Q: What does DLPNO-CCSD(T)/CBS//B3LYP-D4 plus ωB97M-V/SMD solvation give for the aqueous cleavage of the Si-O bond of Si(OH)3-OH by HF2⁻ (3 further explicit waters, etchant at 1 mol/L, associative path) (remark: this method missed its lab check)?
A: The ΔG of the reactant complex vs. separated reactants (25 °C) is 8.2 kJ mol⁻¹, the ΔG at 25 °C from the separated reactants to the first transition state (Si–F bond formation with hydrogen transfer) is 57.1 kJ mol⁻¹, the G(first intermediate, adduct) − G(separated reactants) at 25 °C is 26.1 kJ mol⁻¹, the Gibbs free energy of TS2 (2 H transfers) relative to the separated reactants at 25 °C is 43.3 kJ mol⁻¹, the ΔG(separated reactants → adduct Int2) at 25 °C is 27.9 kJ mol⁻¹ and the Gibbs free energy of TS3 (Si-O bond cleavage) relative to the separated reactants at 25 °C is 29.0 kJ mol⁻¹.

Q: What does ωB97M-V/SMD//B3LYP-D4 give for the Si–O cleavage reaction Si(CH3)3–OSiH3 + F⁻ + NH4⁺ in water (cluster model of low-k OSG) (3 further explicit waters, etchant at 1 mol/L, its parts already together, associative path) (remark: this method missed its lab check)?
A: The ΔG of the reactant complex vs. separated reactants (25 °C) is 31.7 kJ mol⁻¹, the ΔG‡(TS1) vs. separated reactants (Si–F formation, 25 °C) is 80.8 kJ mol⁻¹, the Gibbs free energy of the intermediate (adduct) relative to the separated reactants at 25 °C is 73.6 kJ mol⁻¹, the Gibbs energy of the Si–O cleavage transition state (TS2) at 25 °C measured from the reactants at infinite separation is 74.0 kJ mol⁻¹ and the G(product complex) − G(separated reactants) at 25 °C is 47.0 kJ mol⁻¹.